DFT results

* BaGe2As2 in P42mc: HSE06 + SOC Seebeck coefficient S_a of the undoped material at 600 K -89 μV/K, Seebeck coefficient S_a of the undoped material at 900 K -68 μV/K, intrinsic Seebeck coefficient along the c axis at 600 K 210 μV/K, intrinsic Seebeck coefficient along the c axis at 900 K 188 μV/K
* ErTlSe2 in R-3m, No. 166: r²SCAN + SOC intrinsic charge-carrier density (n_i, 900 K) 2.8e+16 cm^-3
* β-Ga2O3: r2SCAN 1D u_rms(Ga) at 298 K 0.063 Å, 1D u_rms(O) at 298 K 0.072 Å
* RbAs in P212121, at 300 K: r²SCAN+rVV10 lattice contribution to the thermal conductivity parallel to a 0.82 W/m·K, lattice thermal conductivity along [010] 0.43 W/m·K, lattice thermal conductivity κ_l in the c direction 0.46 W/m·K
* TiZrN2 in P4/mmm, No. 123: r2SCAN α_V/3 at room temperature 8.3 ppm/°C, linear thermal expansivity α averaged over the range 300–1000 K 9.6 ppm/°C, full-QHA average linear expansion coefficient α at room temperature 8.8 ppm/°C, electronic contribution to the thermal expansion coefficient 0.1 ppm/°C, average Gruneisen parameter at room temperature 2.18, thermal pressure coefficient at room temperature 6.6 MPa/K
* GaGd3O6 in Cmc21, No. 36: r2SCAN upper-bound estimate of the polarization reversal barrier E_b 221 meV per atom, potential-well depth of the polar phase (upper limit) 221 meV per atom, upper limit of the intrinsic coercive field 188 MV/cm, E_nonpolar − E_polar 221 meV per atom
* SnNb3P6O24 in R3, No. 146: r2SCAN volume per atom 14 Å^3/atom
* ZnRb3H5 in I4/mcm, No. 140, holes in the valence band: HSE06 + SOC S (600 K, doping 1e+18 cm⁻³) 600 μV/K, S (600 K, doping 1e+19 cm⁻³) 402 μV/K, S (600 K, doping 1e+20 cm⁻³) 213 μV/K, S (600 K, doping 1e+21 cm⁻³) 71 μV/K
* Ti2Nd2O5S2 in I4/mmm, No. 139: HSE06 ion-clamped dielectric constant 5.65, real part of the refractive index 2.38, Δn 0.001, reflectivity below the band gap 0.166, α_el 25.0 Å³ per formula unit
* CuGeON in Pmc21, No. 26: r2SCAN n (E ∥ a) 2.406, index of refraction for b-polarized light 2.115, refractive index for light polarized along the c axis 2.268
* TiSrBaO4 in I4mm, No. 107: r2SCAN ion-clamped dielectric constant 4.66, real part of the refractive index 2.16, Δn 0.050, reflectivity below the band gap 0.134, α_el 13.3 Å³ per formula unit, ω_LO,max 656 1/cm
* CrAgTeO6 in Cc, No. 9, 600 K: r2SCAN median v_g of heat-carrying phonons along the direction of lowest κ 1.7 km/s, median relaxation time τ of the heat carriers in the most thermally resistive direction 6.2 ps
* FeOCl-type TiNBr, 300 K: r²SCAN+rVV10 median group velocity of heat-carrying phonons along the direction of highest thermal conductivity 3.4 km/s, median heat-carrier lifetime in the most thermally conductive direction 11 ps
* Al2MnSe2S2 in C2, No. 5: r²SCAN and HSE06 (remark: signs depend on the cell's orientation) e34 coefficient 0.11 C/m2, e36 coefficient -0.01 C/m2
* CH4N3Rb in Pnma, No. 62, n-type conduction: r²SCAN + SOC S (300 K, doping 1e+18 cm⁻³) -682 μV/K, S (300 K, doping 1e+19 cm⁻³) -483 μV/K, S (300 K, doping 1e+20 cm⁻³) -287 μV/K, S (300 K, doping 1e+21 cm⁻³) -103 μV/K
* B-Nb2O5 in C2/c, at 300 K: r2SCAN median mean free path of heat-carrying phonons 31 nm, median velocity of the phonons responsible for heat conduction 3.2 km/s, median τ_ph (heat carriers) 8.7 ps
* chalcopyrite SnZnAs2 in I-42d, No. 122: r2SCAN (∂E_g/∂T)_V at room temperature -0.17 meV/K, zero-point vibrational correction to the bandgap without lattice expansion -21 meV, fixed-lattice el-ph ΔE_g(300 K) including ZPR -58 meV
* monoclinic CaC2-III: r2SCAN % change in a per 1% change in cell volume 0.28, percentage b-axis strain at 1% volumetric strain 0.40, % change in c per 1% change in cell volume 0.32
* Pb2CdI6 in P-31m: r²SCAN+rVV10 1D u_rms(Pb) at 298 K 0.172 Å, 1D u_rms(Cd) at 298 K 0.181 Å, 1D u_rms(I) at 298 K 0.169 Å
* BiCa2SbO6 in R3, No. 146, holes in the valence band: HSE06 + SOC S (900 K, doping 1e+18 cm⁻³) 783 μV/K, S (900 K, doping 1e+19 cm⁻³) 585 μV/K, S (900 K, doping 1e+20 cm⁻³) 386 μV/K, S (900 K, doping 1e+21 cm⁻³) 186 μV/K
* Al2SbAs in P-4m2, No. 115: r2SCAN hole Fröhlich mass 0.40 m_e, electron effective mass in the Fröhlich model 0.20 m_e
* Mg6CdZnO8 in P4/mmm: r2SCAN phonon cut-off frequency ν_max 708 1/cm, highest long-wavelength LO phonon frequency ω_LO 708 1/cm, arithmetic mean of the phonon frequencies 345 1/cm, θ_D (from mean phonon frequency) 663 K, maximum phonon gap 8 1/cm, zero-point energy 64.2 meV per atom
* SrZnOS in P63mc: r2SCAN calculated band gap E_g 3.1 eV
* Ga2InLa3 in P4/mmm, No. 123: r2SCAN plasma energy ħω_p 3.3 eV, ⟨v_F²⟩^(1/2) 0.53 ×10⁶ m/s, logarithmic average phonon frequency ω_log 7.7 meV, ħω̄_2 10 meV, λ⟨(ħω)²⟩ 39 meV², phonon energy at which the cumulative electron-phonon coupling λ(ω) reaches half its total 8.1 meV